Calculated properties

[HSE06] In3AlSb2As2 (space group C2): theoretical band gap = 0.76 eV
[RS-DDH] Fr2TlInI6 (space group Fm-3m), on the lattice of Fr2TlInBr6: theoretical band gap = 0.84 eV
[HSE06] Mg3Te2S (space group Cc), at 1.5 GPa: theoretical band gap = 3.31 eV
[HSE06] Mg2Hg2SSe3 (space group P3m1), -1% (10-10) biaxial strain: theoretical band gap = 0.94 eV